Computed values

Within r2SCAN on r2SCAN+rVV10 geometries, a surface Pt atom (bonded to 9 Pt, and to C of the adsorbate; 0.1 Å above the adsorbate-free surface's top heavy atom; one of 5 alike) beside the adsorbed product of the step Co(C5H5)(CO)* → Co(C5H5)* + CO* (earlier: CoCp(CO)2 dissociates at its bond to CO) on adsorbate-free Pt(111) (0.94 nm⁻² coverage) (remark: the program warned about the relaxation's electronic state; the product may have lower forms) is found to have a Pt Bader charge (ground state) of 0.03 e, a final-state Bader charge of Pt, including the core-hole charge of 0.09 e and an initial-state Pt 4f7/2 CLS range over like atoms (max − min) of 0.12 eV.